DFT results

Crystal; Symmetry; Case; Functional; G-modulus [GPa]; E-modulus [GPa]
EuPt4In; F-43m, #216; -; r²SCAN; 56; 150
L21 Ti2CoGa; -; -; r²SCAN; 66; 173
NbSiN3; P3m1, #156; -; r2SCAN+rVV10; 59.5; 150
Ti2MnCo; Fm-3m, #225; non-spin-polarized; r²SCAN; 101; 259
SmNi2Ge2; P4/nmm, #129; -; GGA-PBE; 51; 134
La2CuBr; R-3m, #166; non-spin-polarized; r²SCAN; 16; 42
Cs2AgSbBr6 double perovskite; Fm-3m; -; r²SCAN; 10; 27
Fe2TeSe3; Pm, #6; -; r²SCAN; 91; 216